First-principles data

Within r2SCAN+rVV10, a 5-layer stack of H-MoTe2 in AbA CaC BcB CaC AbA stacking (site letters run upward through the stack, cations lowercase and anions uppercase) (remark: not checked against measurements) is found to have a mean electrostatic potential at layer 2's atoms minus layer 1's (from the bottom) of 57.3 mV, an electron transfer upward from layer 1 to layer 2 of -1.64 ×10¹² cm⁻², a mean electrostatic potential at layer 3's atoms minus layer 2's (from the bottom) of 51.3 mV, an electron transfer upward from layer 2 to layer 3 of -1.60 ×10¹² cm⁻², a mean electrostatic potential at layer 4's atoms minus layer 3's (from the bottom) of -51.3 mV and an electron transfer upward from layer 3 to layer 4 of 1.60 ×10¹² cm⁻².
a 3-layer stack of α-In2Se3-type Ga2Se3 (fourfold side down) in AbBcA BaAcB AbBcA stacking (site letters run upward through the stack, cations lowercase and anions uppercase) was studied in DFT-LDA (remark: not checked against measurements; rough, as the gap is nearly or fully closed), where its mean electrostatic potential at layer 2's atoms minus layer 1's (from the bottom) equals -564.3 mV and its mean electrostatic potential at layer 3's atoms minus layer 2's (from the bottom) equals -487.0 mV.
a 5-layer stack of MoSe2 in AbA CaC BcB CaC AbA stacking (sites lettered from the bottom, anions in capitals) was studied in rev-vdW-DF2 (remark: not checked against measurements), where its mean electrostatic potential at layer 2's atoms minus layer 1's (from the bottom) equals 63.4 mV, its mean electrostatic potential at layer 3's atoms minus layer 2's (from the bottom) equals 52.7 mV, its mean electrostatic potential at layer 4's atoms minus layer 3's (from the bottom) equals -52.7 mV and its mean electrostatic potential at layer 5's atoms minus layer 4's (from the bottom) equals -63.4 mV.
a 4-layer stack of GaS in AbbA BccB CbbC BccB stacking (sites lettered from the bottom, anions in capitals) was studied in rev-vdW-DF2 with spin-orbit coupling (remark: not checked against measurements), where its mean electrostatic potential at layer 2's atoms minus layer 1's (from the bottom) equals -9.7 mV, its mean electrostatic potential at layer 3's atoms minus layer 2's (from the bottom) equals -0.3 mV and its mean electrostatic potential at layer 4's atoms minus layer 3's (from the bottom) equals -7.7 mV.